Calculations on PbSnSSe [#160] with MACE-MPA-0 (machine-learned potential) yield a G_H of 18.76 GPa, a polycrystalline Young's modulus (Hill) of 49.44 GPa, a second-order elastic constant C11 of 71.04 GPa, a second-order elastic constant C12 of 29.92 GPa, a second-order elastic constant C13 of 36.62 GPa and a second-order elastic constant C33 of 58.31 GPa.

With DFT-PBEsol, we obtain for Ga7BAs4Sb4 [#38] a G_H of 39.42 GPa, a polycrystalline Young's modulus (Hill) of 97.86 GPa, a Hill-averaged Poisson ratio of 0.241 and an empirically estimated Vickers hardness of 5.952 GPa.

With SevenNet-0 (machine-learned potential), we obtain for Au5Cu2Ni2 [#44] a G_H of 18.19 GPa, a polycrystalline Young's modulus (Hill) of 52.50 GPa, a maximum zone-centre vibrational frequency of the computational cell of 163.6 cm⁻¹, an enthalpy of mixing ΔH_mix from the I4/mmm end members Au5Cu4 and Au5Ni4 of 9.058 meV/atom, a Hill-averaged Poisson ratio of 0.443 and a polycrystalline longitudinal sound velocity of 3.445 km/s.

With MACE-MPA-0 (machine-learned potential), we obtain for Rh6Al2B [#225] a G_H of 77.76 GPa, a polycrystalline Young's modulus (Hill) of 208.0 GPa, a second-order elastic constant C11 of 294.5 GPa, a second-order elastic constant C12 of 172.6 GPa, a second-order elastic constant C44 of 91.50 GPa and a Hill-averaged Poisson ratio of 0.337.

Calculations on Ba2CuSi2O7 [#113] with DFT-PBEsol yield a G_H of 40.61 GPa, a polycrystalline Young's modulus (Hill) of 106.0 GPa, a second-order elastic constant C11 of 159.6 GPa, a second-order elastic constant C12 of 77.76 GPa, a second-order elastic constant C13 of 60.62 GPa and a second-order elastic constant C33 of 116.5 GPa.

Calculations on PtPdAgB [#160] with PET-OMAD-S (machine-learned potential) yield a G_H of 13.35 GPa, a polycrystalline Young's modulus (Hill) of 38.72 GPa, a second-order elastic constant C11 of 131.7 GPa, a second-order elastic constant C12 of 121.8 GPa, a second-order elastic constant C13 of 152.7 GPa and a second-order elastic constant C33 of 217.3 GPa.

With hybrid DFT (HSE06), we obtain for RbSrCl3 [P4/mbm] a G_H of 9.84 GPa, a polycrystalline Young's modulus (Hill) of 25.60 GPa, a second-order elastic constant C11 of 28.09 GPa, a second-order elastic constant C12 of 18.91 GPa, a second-order elastic constant C13 of 11.10 GPa and a second-order elastic constant C33 of 58.10 GPa.

Calculations on Ti5Co7 [#164] with MEAM (force field) yield a G_H of 75.11 GPa, a polycrystalline Young's modulus (Hill) of 197.6 GPa, a second-order elastic constant C11 of 306.5 GPa, a second-order elastic constant C12 of 132.6 GPa, a second-order elastic constant C13 of 110.1 GPa and a second-order elastic constant C33 of 287.8 GPa.

Calculations on Al2B2PSbAs2 [#1] with PET-MAD-S 1.6 (machine-learned potential) yield a G_H of 53.59 GPa, a polycrystalline Young's modulus (Hill) of 131.8 GPa, a maximum zone-centre vibrational frequency of the computational cell of 614.9 cm⁻¹, an enthalpy of mixing ΔH_mix from the Cm end members Al2B2PAs3 and Al2B2PSb3 of 53.08 meV/atom, a Hill-averaged Poisson ratio of 0.229 and an empirically estimated Vickers hardness of 8.093 GPa.

Calculations on lanthanum lutetium oxide (LaLuO3) [#194] with SevenNet-l3i5 (machine-learned potential) yield a G_H of 56.76 GPa, a polycrystalline Young's modulus (Hill) of 148.2 GPa, a second-order elastic constant C11 of 207.0 GPa, a second-order elastic constant C12 of 106.9 GPa, a second-order elastic constant C13 of 83.47 GPa and a second-order elastic constant C33 of 184.4 GPa.

In the lab, Mo3Si (Pm-3n) shows a Young's modulus of 294.2 GPa (293 K), a C11 of 505 GPa (single crystal, nanoindentation) and a C44 of 130 GPa (single crystal, nanoindentation). With PET-OMat-S (machine-learned potential), we obtain for Cr3Si-type trimolybdenum silicide a G_H of 133.7 GPa, a polycrystalline Young's modulus (Hill) of 338.8 GPa, a second-order elastic constant C11 of 483.0 GPa, a second-order elastic constant C12 of 122.3 GPa, a second-order elastic constant C44 of 109.2 GPa and a Hill-averaged Poisson ratio of 0.267.

With PET-OMAD-S (machine-learned potential), we obtain for Y2HfN3 [#139] a G_H of 144.5 GPa, a polycrystalline Young's modulus (Hill) of 350.5 GPa, a second-order elastic constant C11 of 379.3 GPa, a second-order elastic constant C12 of 133.4 GPa, a second-order elastic constant C13 of 93.07 GPa and a second-order elastic constant C33 of 432.5 GPa.

With PET-OMat-S (machine-learned potential), we obtain for Ta3NbCr8 [P-4m2] a G_H of 70.89 GPa, a polycrystalline Young's modulus (Hill) of 193.2 GPa, a maximum zone-centre vibrational frequency of the computational cell of 400.8 cm⁻¹, an enthalpy of mixing ΔH_mix from the Fd-3m end members TaCr2 and NbCr2 of -0.858 meV/atom, a Hill-averaged Poisson ratio of 0.363 and a polycrystalline longitudinal sound velocity of 5.602 km/s.

With PET-OMat-S (machine-learned potential), we obtain for ZrW2MoN2 [#99] a G_H of 43.20 GPa, a polycrystalline Young's modulus (Hill) of 121.8 GPa, a second-order elastic constant C11 of 360.9 GPa, a second-order elastic constant C12 of 272.7 GPa, a second-order elastic constant C13 of 204.3 GPa and a second-order elastic constant C33 of 195.4 GPa.

With PET-MAD-S 1.6 (machine-learned potential), we obtain for BaSr3Zn8Al2Sn6 [#42] a G_H of 16.47 GPa, a polycrystalline Young's modulus (Hill) of 44.63 GPa, a maximum zone-centre vibrational frequency of the computational cell of 215.1 cm⁻¹, an enthalpy of mixing ΔH_mix from the P-4m2 end members Ba2Zn4AlSn3 and Sr2Zn4AlSn3 of 2.527 meV/atom, a Hill-averaged Poisson ratio of 0.355 and a polycrystalline longitudinal sound velocity of 3.507 km/s.

Calculations on In2Ga2BAs5 [#119] with DFT-PBEsol yield a G_H of 35.18 GPa, a polycrystalline Young's modulus (Hill) of 90.32 GPa, a second-order elastic constant C11 of 114.6 GPa, a second-order elastic constant C12 of 38.21 GPa, a second-order elastic constant C13 of 51.83 GPa and a second-order elastic constant C33 of 114.6 GPa.

With MACE-MPA-0 (machine-learned potential), we obtain for CsKNa10As4 [#12] a G_H of 8.03 GPa, a polycrystalline Young's modulus (Hill) of 20.83 GPa, a maximum zone-centre vibrational frequency of the computational cell of 245.8 cm⁻¹, an enthalpy of mixing ΔH_mix from the Immm end members CsNa5As2 and KNa5As2 of 3.267 meV/atom, a Hill-averaged Poisson ratio of 0.297 and a polycrystalline longitudinal sound velocity of 3.524 km/s.

With MACE-MPA-0 (machine-learned potential), we obtain for YTi3O6 [#146] a G_H of 47.57 GPa, a polycrystalline Young's modulus (Hill) of 131.4 GPa, a maximum zone-centre vibrational frequency of the computational cell of 492.2 cm⁻¹, an enthalpy of mixing ΔH_mix from the R-3c end members Ti2O3 and Y2O3 of 53.63 meV/atom, a Hill-averaged Poisson ratio of 0.381 and a polycrystalline longitudinal sound velocity of 7.210 km/s.

With MACE-MPA-0 (machine-learned potential), we obtain for V9Mo2 [#12] a G_H of 36.98 GPa, a polycrystalline Young's modulus (Hill) of 104.5 GPa and a Hill-averaged Poisson ratio of 0.413.

With SevenNet-l3i5 (machine-learned potential), we obtain for NiAuSn2 [#59] a G_H of 13.39 GPa, a polycrystalline Young's modulus (Hill) of 38.09 GPa, a Hill-averaged Poisson ratio of 0.422, a polycrystalline longitudinal sound velocity of 3.172 km/s, a shear sound speed (polycrystalline) of 1.164 km/s and a Debye temperature (elastic) of 143.3 K.

With PET-OMat-S (machine-learned potential), we obtain for Rb4TeSSe4 [Cm] a G_H of 6.35 GPa, a polycrystalline Young's modulus (Hill) of 16.22 GPa, a maximum zone-centre vibrational frequency of the computational cell of 319.6 cm⁻¹, an enthalpy of mixing ΔH_mix from the Cmc21 end members Rb2TeSe2 and Rb2SSe2 of 1.334 meV/atom, a Hill-averaged Poisson ratio of 0.278 and a polycrystalline longitudinal sound velocity of 2.357 km/s.

With SevenNet-0 (machine-learned potential), we obtain for nickel diantimonide (NiSb2) [#205] a G_H of 17.23 GPa, a polycrystalline Young's modulus (Hill) of 48.74 GPa, a second-order elastic constant C11 of 120.8 GPa, a second-order elastic constant C12 of 81.89 GPa, a second-order elastic constant C44 of 15.90 GPa and a Hill-averaged Poisson ratio of 0.414.

Calculations on Fr3Cu3Sb2 [#166] with hybrid DFT (HSE06) yield a G_H of 4.87 GPa, a polycrystalline Young's modulus (Hill) of 13.26 GPa, a second-order elastic constant C11 of 24.26 GPa, a second-order elastic constant C12 of 9.11 GPa, a second-order elastic constant C13 of 12.02 GPa and a second-order elastic constant C33 of 32.45 GPa.

With MACE-MPA-0 (machine-learned potential), we obtain for Ni4Au2CuAgPb8 [#12] a G_H of 22.58 GPa, a polycrystalline Young's modulus (Hill) of 60.15 GPa, a maximum zone-centre vibrational frequency of the computational cell of 171.4 cm⁻¹, an enthalpy of mixing ΔH_mix from the P2/m end members Ni2AuAgPb4 and Ni2AuCuPb4 of 1.820 meV/atom, a Hill-averaged Poisson ratio of 0.332 and a polycrystalline longitudinal sound velocity of 2.798 km/s.